First-principles data

As₂SO₂ (space group C2, monoclinic) was studied in RPA@r2SCAN (remark: doubtful: it includes the strain energy of another functional's geometry), where its energy of mixing from As2O3 and As2S3 in the C2 structure equals 67.34 meV/atom.